Calculated properties

Formula; Symmetry; Case; Method; Remark; Result
aluminium oxide; -; lattice Al atom given an initial recoil energy, α-Al2O3 structure type, 6 coordinating O atoms, supercell of 190 atoms at 0 K, launched along [0.05 0.95 -1 -0.04] with 17.2 eV of kinetic energy, 38° from the vector to a coordinating atom, O atom 4.3 Å ahead lying 0.8 Å off the recoil line, individual trajectory; r²SCAN molecular dynamics; -; "residual Al vacancy count 1; residual O vacancy count 0.00; residual misplaced atom count (interstitial, shifted or anti-site) 1; like-atom replacement count 0.00; final PKA displacement 2.6 Å"
C2/Ru(10-15) adsorption system; -; -; rev-vdW-DF2; this method missed its lab check; formation energy with CH4(g) and H2(g) as reference states 1.92 eV
wurtzite GaN with 8.33% Be and 8.33% Ge on the cation sublattice; -; cell and ions relaxed to zero stress, single Ga40Be4Ge4N48 SQS cell; HSE06; not checked against measurements; open-circuit LA velocity along c, v_L^D 8.19 km s⁻¹
c-elemental silicon; -; B interstitial, charge -1, C1 but nearly Cs symmetry, local vibrational mode: the 2nd highest of 3, mainly a stretch of Si-B; HSE06 at r²SCAN's lattice; -; harmonic vibrational frequency (64-site supercell, single k-point) 608 cm-1
CH3NC(CH3)NCH2 adspecies on the Al termination of RuAl(100); -; -; rev-vdW-DF2; this method missed its lab check; "adsorption energy ΔE_ads (exothermic negative) -3.42 eV; formation energy E_f with respect to gaseous CH4, NH3 and H2 2.72 eV"
calcium copper phosphide Ca2Cu6P5; No. 139; r2SCAN-relaxed structure; r2SCAN; -; ⟨v_F⟩ 6.00 ×10⁵ m/s
CoCp(CO)2 adsorbed on fluorinated β-Ga2O3(010), with 2.9 terminal F and 8.7 bridging F per nm²; -; molecular adsorption, coverage 0.73 nm⁻²; ωB97M-V//r²SCAN+rVV10; "not checked against measurements; the surface is metastable, as it has a lower form; a bond of the surface opens"; adsorbate binding energy E_b (more negative = stronger binding) -1.85 eV
a free-standing (101) film of 5 cation layers cut from tetragonal (P42/nmc) ZrO2; -; indexed on a 3.6 × 3.6 × 5.2 Å cell, with 3 H2O taken up on each face per 45 Å² cell; r²SCAN+rVV10; not checked against measurements; "tensile (+) or compressive (−) surface stress along the cell's 7.19 Å axis 0.29 N/m; transverse surface stress (90° to the 7.19 Å cell axis, tensile > 0) 2.11 N/m; surface shear stress magnitude along the 7.19 Å cell vector 0.46 N/m"
Me-amd loss from adsorbed Al(Me-amd)(C2H5)2, giving Al(C2H5)2* + Me-amd*, on Al/Ir-terminated IrAl(110); -; Me-amd: N,N'-dimethylacetamidinate; rev-vdW-DF2; this method puts whole depositions too far uphill; ΔE_rxn (species adsorbed separately) -0.12 eV
Si substituting for Ni at the metastable form of the coincidence interface of Si-terminated NiSi2(111) with O-terminated α-quartz SiO2(0001); -; one antisite atom per 0.88 nm², matched at 7:4 surface cells, rotated by 19.1°, SiO2 strained by 2.4% and 2.4%; PBEsol; "the same calculation in r2SCAN missed its lab check; an idealized interface, with no sites tried inside the SiO2; the partner has distorted; the clean interface may be only metastable; the fracture surfaces are metastable; the conductor would break within itself first; the bare oxygen-rich face may have a lower form"; per-antisite change in the ideal work of separation (Rice–Wang), NiSi2 fracture surface, negative if embrittling -0.88 eV
single Ir atom on suspended pristine single-layer 1H-WSe2, 6% biaxial tension applied; -; -; rev-vdW-DF2 on r²SCAN+rVV10 geometries; "not checked against measurements; a trap on the path costs more to leave"; energy barrier for passing through the monolayer from the landing site 0.75 eV
a-InGaZnO4 model prepared by cooling at 3 K/ps; -; Zn atom (bonded to 4 O at 1.87 to 2.13 Å), quenched sample no. 2, free of defects; r2SCAN; "such values missed their lab check; a learned potential made the glass"; "QCC C_Q for Zn-67 27.7 MHz; EFG asymmetry parameter η 0.49"
freestanding monolayer 2H-WSe2 under 2% biaxial tension with one W vacancy; -; -; rev-vdW-DF2; such values missed their lab check; "charge-state transition level (-/2-) referenced to the VBM 1.74 eV; charge-state transition level (-/2-) under the CBM -0.38 eV; defect level ε(-1/-2) with respect to the vacuum level -3.66 eV"
bare W(110) slab; -; "C atom (in C4H4; bonded to H and 2 C, and to W of the surface) of reacted thiophene (split into C4H4 (on W) and S (on W)), surface coverage 0.88 nm⁻²"; r²SCAN ΔSCF on r²SCAN+rVV10 geometries; "its lab check passed, but had no case like this; other products may be lower"; C 1s XPS peak position on a Fermi-referenced binding-energy scale calibrated with one measured line 284.06 eV
gas-phase reaction Sc(OSiMe3)3 → Sc(OSiMe3)2 + OSiMe3; -; -; a collision-limit estimate on ωB97M-V//PBE0-D3(BJ); not checked against measurements; "log₁₀ of the upper-bound high-pressure-limit rate coefficient in s⁻¹ at 200 °C -42.6; log₁₀ of the upper-bound high-pressure-limit rate coefficient in s⁻¹ at 300 °C -32.0; log₁₀ of the upper-bound high-pressure-limit rate coefficient in s⁻¹ at 400 °C -24.5"
gaseous [CuH]2; -; name: copper monohydride dimer; r²SCAN-D4//ωB97X-D3(BJ); not checked against measurements; "ionization energy (adiabatic, cation rearranged) 7.82 eV; EA_v 1.55 eV; adiabatic electron affinity EA_ad 1.56 eV; first VDE of the corresponding monoanion 1.68 eV"
methylated amorphous SiO2 as a model for SiOCH, with 2.8 Si–CH3 nm⁻² and 1.4 OH nm⁻²; -; reaction O-H* + SiMe2(tBu)(NMe2) → O-SiMe2(tBu)* + HNMe2 (SiMe2(tBu)(NMe2) = (tert-butyl)(dimethylamino)dimethylsilane), slab cell with a surface area of 1.45 nm²; optB88-vdW//r²SCAN+rVV10; "r2SCAN+rVV10 missed its lab check on barriers; one patch of a glass that a learned potential made; the slab may have a lower form"; "activation energy E_a referenced to the adsorbed state 0.54 eV; apparent barrier (transition state vs. separated reactants) -0.52 eV"
gas-phase dissociative ionization e⁻ + InCl2(OEt) → InCl2⁺ + OEt + 2 e⁻; -; -; B2GP-PLYP-D3(BJ)//ωB97X-D3(BJ); "not checked against measurements; a structure keeps a stray imaginary mode"; E_th (thermochemical, 0 K) 11.05 eV
amorphous In-Ga-Zn oxide (In:Ga:Zn = 3:1:1); -; "O atom (bonded to 1 In, 1 Ga and 2 Zn; 3.40 Å from the defect) at an O vacancy holding one H (charge +1; as H on metal; the missing O was bonded to 2 In and 1 Zn; nearest metals In at 1.8 Å, Zn at 1.9 Å, In at 2.1 Å, In at 3.3 Å and Zn at 3.4 Å)"; LAK on r²SCAN geometries; "such values missed their lab check; a learned potential made the glass; includes a lasting rearrangement of the glass"; ¹⁷O NMR quadrupolar coupling parameter C_Q 0.78 MHz
(100)-oriented orthorhombic Hf0.5Zr0.5O2 on amorphous SiO2; -; "Hf atom (bonded to 5 O at 1.94 to 2.32 Å and 1 Zr at 3.38 Å; 1.8 Å from the defect's centre; 1.5 Å into the orthorhombic Hf0.5Zr0.5O2 from the interface) at an O vacancy (charge -2; 1.8 Å into the orthorhombic Hf0.5Zr0.5O2 from the interface) in a stack"; PBEsol ΔSCF on HSE06 geometries; "atoms' shifts narrowly missed their lab check; one small model of the interface; the alloy is an ordered stand-in; the frozen core made Hf's shifts 21% too large in test molecules"; "Hf 4f core-level shift (CLS) referenced to the same atom in the defect-free cell -1.63 eV; initial-state Hf 4f binding energy shift relative to the same atom in the defect-free structure -0.86 eV; Hf 4f ΔBE, final-state part (with defect minus without, same atom) -0.77 eV"
unimolecular decomposition C2F3Br⁻ → Br⁻ + C2F3 in vacuum; -; parent molecule: bromotrifluoroethylene; ωB97M-V//ωB97X-D3(BJ); not checked against measurements; dissociation energy at 0 K 0.88 eV
the reaction CH3CHO* → CH2CHO* + H* on Mo(110); -; -; harmonic transition-state theory on rev-vdW-DF2; this method missed its lab check on barriers; "log10 of the forward rate coefficient in s⁻¹ at 200 °C 10.4; log10 of the forward rate coefficient in s⁻¹ at 300 °C 10.7; log10 of the forward rate coefficient in s⁻¹ at 400 °C 11.0; common logarithm of the rate constant of the back reaction in s⁻¹ per site, at 300 °C and unit coverages 5.8; log10 of the reactive sticking coefficient at 300 °C 0.0"
cyclo[CCCHCHCH](ads) on NbSi2(10-12), Si-terminated; -; -; RPBE//rev-vdW-DF2; "the same calculation in rev-vdW-DF2 missed its lab check; the surface itself rearranges"; formation energy with CH4(g) and H2(g) as reference states 6.65 eV
monolayer H-MoTe2 on a polar monolayer of CuInP2S6; -; √3×√3 on 1×1 cells, rotated by 30°, the polar layer strained to fit, the polar layer's dipole towards H-MoTe2, which lies on its side with the Cu; optB86b-vdW; not checked against measurements; "interlayer binding energy 23.97 meV Å⁻²; d_int (distance between the layers' facing atomic planes) 3.290 Å; electrostatic potential step ΔV (upper minus lower vacuum) 0.558 V"